HISS gives the point defect Sn<sub>Hf</sub> in m-HfO<sub>2</sub> (net spin 1 μB at charge -1 and 0 μB at charge -2) (remark: one charge is never the lowest (negative U); such values missed their lab check) a relaxation energy (charge -1, from the geometry of charge -2) of 1.29 eV, a Huang Rhys factor (charge -1, from the geometry of charge -2) of 25, an effective phonon energy (charge -1, along the -1/-2 configuration coordinate) of 46 meV, a relaxation energy (charge -2, from the geometry of charge -1) of 1.24 eV, a Huang Rhys factor (charge -2, from the geometry of charge -1) of 25 and an effective phonon energy (charge -2, along the -1/-2 configuration coordinate) of 43 meV. DFT (r2SCAN) gives the point defect Pt<sub>Si</sub> in beta-Si<sub>3</sub>N<sub>4</sub> (net spin 1 μB at charge +1 and 0 μB at charge 0) (remark: such values missed their lab check) a relaxation energy (charge +1, from the geometry of charge 0) of 0.52 eV, a Huang Rhys factor (charge +1, from the geometry of charge 0) of 11, an effective phonon energy (charge +1, along the +1/0 configuration coordinate) of 34 meV, a relaxation energy (charge 0, from the geometry of charge +1) of 0.57 eV, a Huang Rhys factor (charge 0, from the geometry of charge +1) of 11 and an effective phonon energy (charge 0, along the +1/0 configuration coordinate) of 37 meV. hybrid DFT (HSE06) gives the point defect As<sub>i</sub> in diamond cubic Si (net spin 0 μB at charge +1 and 1 μB at charge 0) (remark: such values missed their lab check) a relaxation energy (charge +1, from the geometry of charge 0) of 0.30 eV and a relaxation energy (charge 0, from the geometry of charge +1) of 0.31 eV. HISS predicts that a vanadium atom occupying a Si lattice site in low quartz (SiO<sub>2</sub>) (net spin 0 μB at charge +1 and 1 μB at charge 0) (remark: such values missed their lab check) has a relaxation energy (charge +1, from the geometry of charge 0) of 1.32 eV, a Huang Rhys factor (charge +1, from the geometry of charge 0) of 23, an effective phonon energy (charge +1, along the +1/0 configuration coordinate) of 49 meV, a relaxation energy (charge 0, from the geometry of charge +1) of 1.36 eV, a Huang Rhys factor (charge 0, from the geometry of charge +1) of 23 and an effective phonon energy (charge 0, along the +1/0 configuration coordinate) of 50 meV. DD-r2SCAN predicts that the point defect Cd<sub>Si</sub> in 4H-SiC (space group #186) (on the hexagonal site of Si, net spin 2 μB at charge 0 and 1 μB at charge -1) (remark: such values missed their lab check) has a relaxation energy (charge 0, from the geometry of charge -1) of 0.29 eV, a Huang Rhys factor (charge 0, from the geometry of charge -1) of 5.4, an effective phonon energy (charge 0, along the 0/-1 configuration coordinate) of 44 meV, a relaxation energy (charge -1, from the geometry of charge 0) of 0.34 eV, a Huang Rhys factor (charge -1, from the geometry of charge 0) of 5.5 and an effective phonon energy (charge -1, along the 0/-1 configuration coordinate) of 54 meV. DFT (r2SCAN) predicts that the V<sub>Ga</sub>–V<sub>N</sub> center in wurtzite GaN (net spin 2 μB at charge +2 and 1 μB at charge +1) (remark: such values missed their lab check) has a relaxation energy (charge +2, from the geometry of charge +1) of 0.38 eV, a Huang Rhys factor (charge +2, from the geometry of charge +1) of 9.4, an effective phonon energy (charge +2, along the +2/+1 configuration coordinate) of 30 meV, a relaxation energy (charge +1, from the geometry of charge +2) of 0.37 eV, a Huang Rhys factor (charge +1, from the geometry of charge +2) of 8.2 and an effective phonon energy (charge +1, along the +2/+1 configuration coordinate) of 34 meV.